[r²SCAN+U and HSE06] tetragonal Ba2VSi2O8 [No. 100]: frequency ω of the strongest infrared-active mode = 908 cm⁻¹, infrared intensity I_IR of the strongest IR-active phonon = 2458 km/mol, ΣI_IR = 9228 km/mol, wavenumber of the highest-lying longitudinal polar phonon = 1095 cm⁻¹
[r2SCAN] half-Heusler TbNiSb: frequency ω of the strongest infrared-active mode = 172 cm⁻¹, infrared intensity I_IR of the strongest IR-active phonon = 330 km/mol, ΣI_IR = 331 km/mol, wavenumber of the highest-lying longitudinal polar phonon = 186 cm⁻¹
[r²SCAN and HSE06] monoclinic Sr2Cu(SeO3)2Cl2 [No. 14]: frequency ω of the strongest infrared-active mode = 651 cm⁻¹, infrared intensity I_IR of the strongest IR-active phonon = 1538 km/mol, ΣI_IR = 5447 km/mol, wavenumber of the highest-lying longitudinal polar phonon = 865 cm⁻¹
[r2SCAN] delafossite CuRhO2 [R-3m]: frequency ω of the strongest infrared-active mode = 569 cm⁻¹, infrared intensity I_IR of the strongest IR-active phonon = 1204 km/mol, ΣI_IR = 1489 km/mol, wavenumber of the highest-lying longitudinal polar phonon = 720 cm⁻¹
[r2SCAN] monoclinic Hg2WO4 [No. 15]: frequency ω of the strongest infrared-active mode = 573 cm⁻¹, infrared intensity I_IR of the strongest IR-active phonon = 3152 km/mol, ΣI_IR = 7510 km/mol, wavenumber of the highest-lying longitudinal polar phonon = 919 cm⁻¹
[r²SCAN+U and HSE06] monoclinic Ca2NbWO6 [No. 14]: frequency ω of the strongest infrared-active mode = 543 cm⁻¹, infrared intensity I_IR of the strongest IR-active phonon = 2020 km/mol, ΣI_IR = 13078 km/mol, wavenumber of the highest-lying longitudinal polar phonon = 687 cm⁻¹
[r²SCAN+rVV10 and HSE06] triclinic AgC2S2O6F6 [No. 2]: frequency ω of the strongest infrared-active mode = 1103 cm⁻¹, infrared intensity I_IR of the strongest IR-active phonon = 2464 km/mol, ΣI_IR = 8628 km/mol, wavenumber of the highest-lying longitudinal polar phonon = 1317 cm⁻¹
[r²SCAN+rVV10 and r²SCAN] orthorhombic BaAl2S4 [No. 66]: frequency ω of the strongest infrared-active mode = 399 cm⁻¹, infrared intensity I_IR of the strongest IR-active phonon = 985 km/mol, ΣI_IR = 2691 km/mol, wavenumber of the highest-lying longitudinal polar phonon = 515 cm⁻¹